1. tantalum(IV) carbide (space group P63/mmc): r²SCAN ΔHf -0.59 eV per atom; vs lab value: TaC (Fm-3m): formation enthalpy -35 kcal/mol (298 K)
2. Sn2NiPdAg4 (space group Pm), (001) in-plane biaxial strain of -2%: GGA-PBEsol electronic density of states near the Fermi level (within about 0.2 eV) 0.409 states/eV per atom, strain-induced change in total energy 5.714 meV per atom, average in-plane normal stress (+ tensile, − compressive) -2.405 GPa
3. LiNaAs2Se4 (space group Cm), -1% axial strain in the [010] direction: HSE06 calculated energy band gap 0.89 eV
4. VTi2Zr2N5 (space group R-3m), (0001) in-plane biaxial strain of -0.8%: SevenNet-0 (machine-learned potential) cell volume per atom 10.6 Å³ per atom
5. ferroelectric lithium metaniobate (space group R3c), at 6 GPa: LDA (remark: doubtful) reciprocal of the direction-averaged inverse hole effective mass 1.688 m_0
6. L12 MnPt3, magnetic moments reversed on every other (001) plane: GGA-PBEsol (remark: doubtful: it includes the strain energy of another functional's geometry) E − EFM (FM-initialized reference) 30.30 meV per Mn atom
7. dhcp elemental magnesium: GGA-PBEsol electronic density of states near the Fermi level (within about 0.2 eV) 0.431 states/eV per atom
8. W2HfTaN4 (space group Cm): LDA ΔHf -1.49 eV per atom